{"compound": "a-In-Zn-O (cation ratio In:Zn = 1:5)", "system": "Zn atom (bonded to 4 O; 2.51 Å from the defect) at two interstitial H from a split H2 (charge 0; as one H on metal and a hydroxyl; the metals nearest to either H are Zn at 1.6 Å, Zn at 2.4 Å, Zn at 2.5 Å, In at 2.6 Å and In at 2.7 Å)", "method": "HSE06 on r2SCAN geometries", "remark": "such values missed their lab check; a learned potential made the glass; includes a lasting rearrangement of the glass", "⁶⁷Zn quadrupolar coupling constant C_Q [MHz]": 11.4}
{"compound": "amorphous Ga-Zn oxide (Ga:Zn = 1:2)", "system": "Zn atom (bonded to 3 O and 1 H; to 4 O without the defect; 1.76 Å from the defect) at interstitial H (charge -1; as H on metal; nearest metals Zn at 1.7 Å, Zn at 1.8 Å, Zn at 2.7 Å, Zn at 3.0 Å and Zn at 3.3 Å)", "method": "r²SCAN", "remark": "such values missed their lab check; a learned potential made the glass; usually not the lowest form at this charge; includes a lasting rearrangement of the glass", "⁶⁷Zn quadrupolar coupling constant C_Q [MHz]": 13.5, "EFG asymmetry parameter η": 0.34}
{"compound": "a-In–Ga–Zn–O with cation ratio In:Ga:Zn = 2:1:3", "system": "Zn atom (bonded to 4 O at 1.92 to 1.99 Å), quenched structure 6, no defects", "method": "LAK on r2SCAN geometries", "remark": "such values missed their lab check; a learned potential made the glass", "⁶⁷Zn quadrupolar coupling constant C_Q [MHz]": 11.9}
{"compound": "a-Ga-Zn-O (cation ratio Ga:Zn = 1:1)", "system": "Zn atom (bonded to 4 O; 3.20 Å from the defect) at interstitial H (charge +1; as a hydroxyl; nearest metals Ga at 2.4 Å, Zn at 2.6 Å, Zn at 2.6 Å, Ga at 2.6 Å and Zn at 2.7 Å)", "method": "r²SCAN", "remark": "such values missed their lab check; a learned potential made the glass", "⁶⁷Zn quadrupolar coupling constant C_Q [MHz]": 22.0, "EFG asymmetry parameter η": 0.40}